Relaxed structures from a DFT study of the etch step (*C)2(*CF)CF + HF(g) → (*C)2CF2 + *CHF (HF breaking the C-C dimer bond) on diamond(100)-(2×1), with one F on each dimer atom

They can include metastable forms, forms that only their symmetry keeps from distorting, and reference structures, such as a clean host or a free molecule. Many lattices were held, and may come from another functional. Learned potentials proposed many of the starting structures, and made any amorphous part.

A slab (128 C, 17 F and 17 H atoms), relaxed in r2SCAN+rVV10 with the first 64 atoms held:
162
Lattice="10.0616 0 0 0 10.0616 0 0 0 25" pbc="T T F"
H 0 0.053 6.001
H 2.515 0.054 6
H 5.031 0.055 6
H 7.546 0.054 6
H 0 2.539 6.028
H 2.516 2.54 6.028
H 5.031 2.541 6.029
H 7.546 2.54 6.028
H 0 5.085 6
H 2.516 5.085 6
H 5.031 5.085 6.001
H 7.546 5.085 6
H 0 7.57 6.028
H 2.517 7.57 6.029
H 5.031 7.57 6.028
H 7.544 7.57 6.029
C 0 0.473 7.012
C 2.515 0.473 7.011
C 5.031 0.474 7.012
C 7.546 0.473 7.011
C 0 2.096 7.029
C 2.515 2.097 7.029
C 5.031 2.097 7.03
C 7.546 2.097 7.029
C 0 5.504 7.012
C 2.515 5.504 7.012
C 5.031 5.504 7.012
C 7.546 5.504 7.012
C 0 7.127 7.03
C 2.516 7.127 7.03
C 5.031 7.127 7.029
C 7.546 7.127 7.03
C 1.258 0.11 7.818
C 3.773 0.11 7.818
C 6.288 0.11 7.818
C 8.804 0.11 7.818
C 1.258 2.446 7.843
C 3.773 2.446 7.844
C 6.289 2.446 7.844
C 8.804 2.446 7.843
C 1.258 5.141 7.818
C 3.773 5.141 7.819
C 6.288 5.141 7.819
C 8.804 5.141 7.818
C 1.258 7.477 7.843
C 3.774 7.477 7.843
C 6.288 7.477 7.843
C 8.804 7.477 7.843
C 1.258 3.808 8.638
C 3.773 3.808 8.638
C 6.289 3.808 8.638
C 8.804 3.808 8.638
C 1.258 8.839 8.638
C 3.773 8.839 8.638
C 6.288 8.839 8.638
C 8.804 8.839 8.638
C 1.258 1.258 8.823
C 3.773 1.258 8.823
C 6.288 1.258 8.823
C 8.804 1.258 8.823
C 1.258 6.289 8.823
C 3.773 6.289 8.824
C 6.288 6.289 8.824
C 8.804 6.289 8.823
C 0 3.809 9.563
C 2.515 3.809 9.563
C 5.031 3.809 9.563
C 7.546 3.809 9.563
C 0 8.84 9.563
C 2.515 8.84 9.563
C 5.031 8.84 9.563
C 7.546 8.84 9.563
C 0 1.261 9.675
C 2.515 1.261 9.675
C 5.031 1.261 9.675
C 7.546 1.261 9.675
C 0 6.292 9.675
C 2.515 6.292 9.675
C 5.031 6.292 9.675
C 7.546 6.292 9.675
C 0 2.556 10.458
C 2.515 2.556 10.459
C 5.031 2.556 10.459
C 7.546 2.556 10.458
C 0 7.587 10.459
C 2.515 7.587 10.459
C 5.03 7.587 10.459
C 7.546 7.587 10.458
C 0 0.009 10.566
C 2.515 0.009 10.566
C 5.031 0.009 10.566
C 7.546 0.009 10.565
C 0 5.039 10.566
C 2.515 5.039 10.566
C 5.031 5.039 10.566
C 7.546 5.039 10.566
C 1.258 2.559 11.313
C 3.773 2.559 11.313
C 6.289 2.559 11.313
C 8.804 2.559 11.313
C 1.258 7.59 11.314
C 3.773 7.59 11.313
C 6.288 7.59 11.312
C 8.804 7.59 11.313
C 1.258 0.01 11.49
C 3.773 0.01 11.49
C 6.289 0.01 11.49
C 8.804 0.01 11.49
C 1.258 5.04 11.49
C 3.773 5.04 11.49
C 6.289 5.04 11.49
C 8.804 5.04 11.49
C 1.258 1.36 12.287
C 3.773 1.36 12.287
C 6.289 1.36 12.287
C 8.804 1.36 12.287
C 1.258 3.72 12.313
C 3.773 3.72 12.313
C 6.288 3.72 12.312
C 8.804 3.72 12.312
C 1.258 6.39 12.287
C 3.773 6.39 12.287
C 6.288 6.39 12.287
C 8.804 6.39 12.287
C 1.258 8.752 12.313
C 3.773 8.751 12.313
C 6.288 8.752 12.312
C 8.804 8.752 12.313
C 0 1.724 13.096
C 2.516 1.724 13.096
C 5.031 1.723 13.097
C 7.546 1.723 13.097
C 0 3.345 13.114
C 2.515 3.345 13.115
C 5.031 3.345 13.115
C 7.546 3.345 13.114
C 0 6.755 13.096
C 2.515 6.754 13.097
C 5.03 6.755 13.095
C 7.546 6.757 13.09
C 0 8.376 13.115
C 2.515 8.376 13.115
C 5.03 8.376 13.114
C 7.546 8.375 13.111
F 7.547 1.25 14.359
F 0 1.251 14.359
F 2.515 1.252 14.359
F 5.031 1.251 14.359
F 0 3.784 14.389
F 2.515 3.783 14.39
F 5.032 3.785 14.389
F 7.547 3.788 14.388
F 2.515 6.283 14.359
F 5.033 6.286 14.36
F 7.546 6.288 14.365
F 10.059 6.283 14.36
F 2.515 8.814 14.39
F 5.034 8.811 14.39
F 7.545 8.805 14.393
F 10.059 8.812 14.391
H 6.846 7.292 16.064
F 6.42 7.417 16.873

A slab (128 C, 17 F and 17 H atoms), relaxed in r2SCAN+rVV10 with the first 64 atoms held:
162
Lattice="10.0616 0 0 0 10.0616 0 0 0 25" pbc="T T F"
H 0 0.053 6.001
H 2.515 0.054 6
H 5.031 0.055 6
H 7.546 0.054 6
H 0 2.539 6.028
H 2.516 2.54 6.028
H 5.031 2.541 6.029
H 7.546 2.54 6.028
H 0 5.085 6
H 2.516 5.085 6
H 5.031 5.085 6.001
H 7.546 5.085 6
H 0 7.57 6.028
H 2.517 7.57 6.029
H 5.031 7.57 6.028
H 7.544 7.57 6.029
C 0 0.473 7.012
C 2.515 0.473 7.011
C 5.031 0.474 7.012
C 7.546 0.473 7.011
C 0 2.096 7.029
C 2.515 2.097 7.029
C 5.031 2.097 7.03
C 7.546 2.097 7.029
C 0 5.504 7.012
C 2.515 5.504 7.012
C 5.031 5.504 7.012
C 7.546 5.504 7.012
C 0 7.127 7.03
C 2.516 7.127 7.03
C 5.031 7.127 7.029
C 7.546 7.127 7.03
C 1.258 0.11 7.818
C 3.773 0.11 7.818
C 6.288 0.11 7.818
C 8.804 0.11 7.818
C 1.258 2.446 7.843
C 3.773 2.446 7.844
C 6.289 2.446 7.844
C 8.804 2.446 7.843
C 1.258 5.141 7.818
C 3.773 5.141 7.819
C 6.288 5.141 7.819
C 8.804 5.141 7.818
C 1.258 7.477 7.843
C 3.774 7.477 7.843
C 6.288 7.477 7.843
C 8.804 7.477 7.843
C 1.258 3.808 8.638
C 3.773 3.808 8.638
C 6.289 3.808 8.638
C 8.804 3.808 8.638
C 1.258 8.839 8.638
C 3.773 8.839 8.638
C 6.288 8.839 8.638
C 8.804 8.839 8.638
C 1.258 1.258 8.823
C 3.773 1.258 8.823
C 6.288 1.258 8.823
C 8.804 1.258 8.823
C 1.258 6.289 8.823
C 3.773 6.289 8.824
C 6.288 6.289 8.824
C 8.804 6.289 8.823
C 0 3.809 9.563
C 2.515 3.809 9.563
C 5.031 3.809 9.564
C 7.546 3.809 9.563
C 0 8.84 9.563
C 2.515 8.84 9.563
C 5.031 8.84 9.563
C 7.546 8.84 9.563
C 0 1.261 9.675
C 2.515 1.261 9.675
C 5.031 1.261 9.675
C 7.546 1.261 9.675
C 0 6.292 9.675
C 2.515 6.292 9.675
C 5.031 6.292 9.676
C 7.546 6.292 9.675
C 0 2.556 10.458
C 2.515 2.556 10.458
C 5.031 2.557 10.459
C 7.546 2.556 10.458
C 0 7.587 10.459
C 2.515 7.587 10.459
C 5.031 7.587 10.459
C 7.546 7.587 10.458
C 0 0.009 10.566
C 2.515 0.009 10.566
C 5.031 0.009 10.566
C 7.546 0.009 10.565
C 0 5.039 10.566
C 2.515 5.039 10.566
C 5.031 5.039 10.566
C 7.546 5.039 10.566
C 1.258 2.559 11.313
C 3.773 2.559 11.313
C 6.289 2.559 11.313
C 8.804 2.559 11.313
C 1.258 7.59 11.314
C 3.773 7.59 11.313
C 6.288 7.59 11.312
C 8.804 7.59 11.313
C 1.258 0.01 11.49
C 3.773 0.01 11.49
C 6.289 0.011 11.489
C 8.804 0.01 11.49
C 1.258 5.04 11.49
C 3.773 5.04 11.49
C 6.289 5.04 11.49
C 8.804 5.04 11.49
C 1.258 1.36 12.287
C 3.773 1.36 12.287
C 6.289 1.36 12.287
C 8.804 1.36 12.287
C 1.258 3.72 12.312
C 3.773 3.72 12.313
C 6.289 3.72 12.313
C 8.804 3.72 12.312
C 1.258 6.39 12.287
C 3.773 6.39 12.287
C 6.288 6.39 12.287
C 8.804 6.39 12.287
C 1.258 8.751 12.313
C 3.773 8.752 12.313
C 6.288 8.752 12.312
C 8.804 8.752 12.313
C 0 1.724 13.096
C 2.515 1.724 13.097
C 5.031 1.724 13.096
C 7.546 1.724 13.096
C 0 3.345 13.114
C 2.515 3.345 13.115
C 5.031 3.345 13.115
C 7.546 3.346 13.115
C 0 6.754 13.097
C 2.515 6.754 13.097
C 5.03 6.754 13.096
C 7.546 6.755 13.094
C 0 8.376 13.115
C 2.515 8.376 13.115
C 5.03 8.376 13.112
C 7.546 8.374 13.107
F 5.031 1.25 14.359
F 7.546 1.248 14.359
F 0 1.251 14.359
F 2.515 1.252 14.359
F 0 3.784 14.389
F 2.516 3.783 14.389
F 5.031 3.785 14.389
F 7.547 3.788 14.388
F 2.515 6.283 14.36
F 5.033 6.287 14.361
F 7.544 6.295 14.365
F 10.06 6.284 14.36
F 2.516 8.815 14.389
F 5.035 8.812 14.391
F 7.548 8.812 14.393
F 10.06 8.813 14.391
H 6.715 7.905 16.013
F 6.397 7.694 16.854

A slab (128 C, 17 F and 17 H atoms), relaxed in r2SCAN+rVV10 with the first 64 atoms held:
162
Lattice="10.0616 0 0 0 10.0616 0 0 0 25" pbc="T T F"
H 0 0.053 6.001
H 2.515 0.054 6
H 5.031 0.055 6
H 7.546 0.054 6
H 0 2.539 6.028
H 2.516 2.54 6.028
H 5.031 2.541 6.029
H 7.546 2.54 6.028
H 0 5.085 6
H 2.516 5.085 6
H 5.031 5.085 6.001
H 7.546 5.085 6
H 0 7.57 6.028
H 2.517 7.57 6.029
H 5.031 7.57 6.028
H 7.544 7.57 6.029
C 0 0.473 7.012
C 2.515 0.473 7.011
C 5.031 0.474 7.012
C 7.546 0.473 7.011
C 0 2.096 7.029
C 2.515 2.097 7.029
C 5.031 2.097 7.03
C 7.546 2.097 7.029
C 0 5.504 7.012
C 2.515 5.504 7.012
C 5.031 5.504 7.012
C 7.546 5.504 7.012
C 0 7.127 7.03
C 2.516 7.127 7.03
C 5.031 7.127 7.029
C 7.546 7.127 7.03
C 1.258 0.11 7.818
C 3.773 0.11 7.818
C 6.288 0.11 7.818
C 8.804 0.11 7.818
C 1.258 2.446 7.843
C 3.773 2.446 7.844
C 6.289 2.446 7.844
C 8.804 2.446 7.843
C 1.258 5.141 7.818
C 3.773 5.141 7.819
C 6.288 5.141 7.819
C 8.804 5.141 7.818
C 1.258 7.477 7.843
C 3.774 7.477 7.843
C 6.288 7.477 7.843
C 8.804 7.477 7.843
C 1.258 3.808 8.638
C 3.773 3.808 8.638
C 6.289 3.808 8.638
C 8.804 3.808 8.638
C 1.258 8.839 8.638
C 3.773 8.839 8.638
C 6.288 8.839 8.638
C 8.804 8.839 8.638
C 1.258 1.258 8.823
C 3.773 1.258 8.823
C 6.288 1.258 8.823
C 8.804 1.258 8.823
C 1.258 6.289 8.823
C 3.773 6.289 8.824
C 6.288 6.289 8.824
C 8.804 6.289 8.823
C 0 3.809 9.563
C 2.515 3.809 9.563
C 5.031 3.809 9.564
C 7.546 3.809 9.563
C 0 8.84 9.563
C 2.516 8.84 9.563
C 5.031 8.84 9.563
C 7.546 8.84 9.563
C 0 1.261 9.675
C 2.515 1.261 9.675
C 5.031 1.261 9.675
C 7.546 1.261 9.675
C 0 6.292 9.675
C 2.515 6.292 9.675
C 5.031 6.292 9.676
C 7.546 6.292 9.675
C 0 2.556 10.458
C 2.515 2.557 10.458
C 5.031 2.557 10.459
C 7.546 2.556 10.458
C 0 7.587 10.458
C 2.516 7.587 10.459
C 5.031 7.587 10.459
C 7.546 7.587 10.458
C 0 0.009 10.565
C 2.516 0.009 10.566
C 5.031 0.009 10.566
C 7.546 0.009 10.566
C 0 5.039 10.565
C 2.516 5.039 10.566
C 5.031 5.039 10.566
C 7.546 5.039 10.566
C 1.258 2.559 11.313
C 3.773 2.559 11.313
C 6.289 2.559 11.313
C 8.804 2.559 11.313
C 1.258 7.59 11.313
C 3.773 7.59 11.314
C 6.288 7.59 11.314
C 8.804 7.59 11.312
C 1.258 0.011 11.49
C 3.773 0.01 11.49
C 6.289 0.01 11.49
C 8.804 0.01 11.49
C 1.258 5.04 11.49
C 3.773 5.041 11.491
C 6.289 5.04 11.49
C 8.804 5.04 11.49
C 1.258 1.36 12.287
C 3.773 1.36 12.287
C 6.289 1.36 12.287
C 8.804 1.36 12.287
C 1.258 3.72 12.312
C 3.773 3.72 12.313
C 6.289 3.72 12.313
C 8.804 3.72 12.312
C 1.258 6.39 12.287
C 3.773 6.391 12.287
C 6.288 6.39 12.288
C 8.804 6.39 12.286
C 1.258 8.752 12.313
C 3.773 8.752 12.313
C 6.288 8.752 12.313
C 8.803 8.752 12.312
C 0 1.724 13.096
C 2.516 1.724 13.096
C 5.031 1.724 13.096
C 7.546 1.724 13.096
C 0 3.346 13.115
C 2.515 3.345 13.115
C 5.031 3.345 13.115
C 7.546 3.345 13.115
C 0 6.755 13.092
C 2.516 6.755 13.097
C 5.031 6.755 13.098
C 7.546 6.754 13.095
C 0 8.374 13.109
C 2.516 8.376 13.114
C 5.031 8.377 13.116
C 7.546 8.375 13.113
F 0 1.248 14.357
F 7.546 1.25 14.358
F 2.515 1.251 14.359
F 5.031 1.252 14.359
F 0 3.789 14.387
F 2.515 3.784 14.389
F 5.031 3.784 14.389
F 7.547 3.784 14.389
F 2.513 6.284 14.36
F 5.031 6.283 14.36
F 7.55 6.287 14.361
F 10.06 6.292 14.364
F 2.514 8.814 14.39
F 5.032 8.815 14.39
F 7.55 8.809 14.392
F 10.06 8.805 14.396
H 9.252 7.661 16.061
F 8.947 7.486 16.914

A slab (128 C, 17 F and 17 H atoms), relaxed in r2SCAN+rVV10 with the first 64 atoms held:
162
Lattice="10.0616 0 0 0 10.0616 0 0 0 25" pbc="T T F"
H 0 0.053 6.001
H 2.515 0.054 6
H 5.031 0.055 6
H 7.546 0.054 6
H 0 2.539 6.028
H 2.516 2.54 6.028
H 5.031 2.541 6.029
H 7.546 2.54 6.028
H 0 5.085 6
H 2.516 5.085 6
H 5.031 5.085 6.001
H 7.546 5.085 6
H 0 7.57 6.028
H 2.517 7.57 6.029
H 5.031 7.57 6.028
H 7.544 7.57 6.029
C 0 0.473 7.012
C 2.515 0.473 7.012
C 5.031 0.474 7.012
C 7.546 0.473 7.012
C 0 2.096 7.029
C 2.516 2.097 7.029
C 5.031 2.097 7.03
C 7.546 2.097 7.029
C 0 5.504 7.012
C 2.516 5.504 7.012
C 5.031 5.504 7.012
C 7.546 5.504 7.012
C 0 7.127 7.03
C 2.516 7.127 7.03
C 5.031 7.127 7.029
C 7.546 7.127 7.03
C 1.258 0.11 7.818
C 3.773 0.11 7.818
C 6.288 0.11 7.818
C 8.804 0.11 7.818
C 1.258 2.446 7.843
C 3.773 2.446 7.844
C 6.289 2.446 7.844
C 8.804 2.446 7.843
C 1.258 5.141 7.818
C 3.773 5.141 7.819
C 6.288 5.141 7.819
C 8.804 5.141 7.818
C 1.258 7.477 7.843
C 3.774 7.477 7.843
C 6.288 7.477 7.843
C 8.804 7.477 7.843
C 1.258 3.808 8.638
C 3.773 3.808 8.638
C 6.289 3.808 8.638
C 8.804 3.808 8.638
C 1.258 8.839 8.638
C 3.774 8.839 8.638
C 6.288 8.839 8.638
C 8.804 8.839 8.638
C 1.258 1.258 8.823
C 3.773 1.258 8.823
C 6.288 1.258 8.823
C 8.804 1.258 8.823
C 1.258 6.289 8.823
C 3.774 6.289 8.824
C 6.288 6.289 8.824
C 8.804 6.289 8.823
C 0.008 3.806 9.551
C 2.515 3.808 9.562
C 5.023 3.806 9.551
C 7.547 3.807 9.553
C 2.516 8.839 9.566
C 5.037 8.839 9.574
C 7.546 8.839 9.575
C 10.056 8.839 9.574
C 0.001 1.261 9.675
C 2.516 1.26 9.676
C 5.03 1.26 9.675
C 7.546 1.261 9.676
C 0 6.295 9.675
C 2.516 6.293 9.674
C 5.031 6.295 9.675
C 7.546 6.293 9.675
C 0.005 2.556 10.451
C 2.516 2.555 10.457
C 5.027 2.555 10.451
C 7.546 2.557 10.452
C 0.015 5.031 10.536
C 5.016 5.03 10.536
C 7.547 5.031 10.538
C 2.516 7.586 10.462
C 5.042 7.587 10.48
C 7.546 7.584 10.481
C 10.05 7.587 10.48
C 2.516 0.007 10.572
C 5.033 0.014 10.576
C 7.546 0.012 10.579
C 10.06 0.014 10.576
C 2.516 5.038 10.561
C 1.259 2.559 11.31
C 3.772 2.559 11.31
C 6.282 2.567 11.301
C 8.811 2.567 11.301
C 1.255 7.587 11.321
C 3.776 7.587 11.321
C 6.253 5.021 11.431
C 8.84 5.022 11.431
C 6.318 7.577 11.361
C 8.774 7.579 11.362
C 1.256 0.009 11.499
C 3.775 0.009 11.499
C 6.288 0.026 11.507
C 8.805 0.027 11.507
C 1.263 5.038 11.479
C 3.768 5.038 11.479
C 1.257 1.364 12.29
C 3.774 1.364 12.29
C 6.293 1.403 12.308
C 8.8 1.404 12.308
C 1.261 3.724 12.305
C 3.771 3.723 12.305
C 6.272 3.744 12.264
C 8.821 3.744 12.264
C 6.272 6.299 12.265
C 8.82 6.302 12.266
C 1.259 6.382 12.287
C 3.771 6.381 12.287
C 1.258 8.744 12.323
C 3.774 8.744 12.324
C 6.287 8.762 12.362
C 8.807 8.766 12.363
C 7.546 3.441 13.035
C 0 1.742 13.097
C 2.516 1.728 13.096
C 5.031 1.742 13.097
C 7.548 1.889 13.122
C 2.516 3.349 13.11
C 0.001 3.362 13.104
C 5.03 3.361 13.104
C 7.545 6.371 13.065
C 2.515 6.745 13.098
C 5.032 6.721 13.1
C 10.061 6.723 13.101
C 0.004 8.362 13.134
C 2.516 8.368 13.121
C 5.029 8.359 13.133
H 7.539 7.385 13.192
C 7.548 8.852 13.306
F 7.533 10.033 13.84
F 7.546 3.882 14.296
F 7.545 5.952 14.34
F 2.516 1.257 14.361
F 5.039 1.259 14.358
F 10.056 1.259 14.358
F 2.516 3.787 14.386
F 5.04 3.805 14.375
F 10.054 3.807 14.375
F 0.004 6.272 14.368
F 2.515 6.274 14.362
F 5.026 6.268 14.367
F 0.014 8.792 14.413
F 2.517 8.805 14.397
F 5.025 8.789 14.412
F 7.551 1.788 14.488
F 7.562 8.205 14.563
